First-principles data

| compound | symmetry | case | theory | remark | result | lab value |
|---|---|---|---|---|---|---|
| Sr2Th4H13 | P3m1, #156 | (01-13) surface plane | r2SCAN | - | γ_surf 0.91 J/m2 | - |
| Hf2Ag3B3 | Amm2, #38 | - | r2SCAN | - | ρ 11.04 g cm⁻³; E_hull (compound itself excluded from the hull) 19 meV per atom; atomization energy per atom 5.59 eV per atom; Fermi-level density of states 0.18 per eV per atom | - |
| Ti4GeSi7 | P-1, #2 | - | r2SCAN | - | rigidity modulus 111 GPa; Young's modulus 259 GPa | - |
| ZrTa2O7 | Pnma | - | r2SCAN+rVV10 | - | heat of formation -3.30 eV per atom | - |
| Li3NbTe4 | P-43m | (100) surface | r2SCAN+rVV10 | - | valence band maximum below the vacuum level 4.61 eV | - |
| Co3WN5 | P3m1 | - | r2SCAN | - | maximum local magnetic moment 1.35 Bohr magnetons; volume magnetization μ0M 0.00 T; absolute value of the spin polarization at EF 0.00 %; energy gain of the FM state over the most stable alternative spin configuration -57 meV per magnetic atom | - |
| Li3PO4 | I-42m, #121 | - | G0W0 with the Bethe-Salpeter equation (from r2SCAN) | estimated for the indirect exciton, with the direct one at 8.91 eV | theoretical G0W0+BSE optical gap 8.29 eV | Li3PO4 (γ, Pnma): band gap 8.0 eV (single crystal) |
| perovskite YGaO3 | Pnma | - | AFQMC on the volume (against r2SCAN) | - | auxiliary-field quantum Monte Carlo correction to the volume 0.0 % | - |
| TmPtScO5 | P3m1, #156 | - | r2SCAN | - | ρ 8.58 g cm⁻³; E_hull (compound itself excluded from the hull) 291 meV per atom | - |
| MgScZrN3 | Imm2, #44 | - | r2SCAN | - | V/N 11.4 Å³ per atom | - |
| Co2Zn | P-3m1 | (01-13) surface | r2SCAN+rVV10 | - | work function Φ 4.50 eV | - |
| Sr4NiO5 | Immm, #71 | - | r2SCAN+U | - | theoretical direct band gap 1.60 eV | - |